First-principles data

One impact of a neutral 25 eV He atom on bare W(100) slab (incident along the normal, on a line that passes 1.29 Å from W at the top and 1.64 Å from W at the top, slab at 0 K, depths below the host's highest atom, negative above it) was studied in r²SCAN molecular dynamics (remark: one trajectory, not a mean), where its slab kinetic energy at 61.2 fs equals 2.25 eV and its slab kinetic energy at 104.2 fs equals 2.17 eV.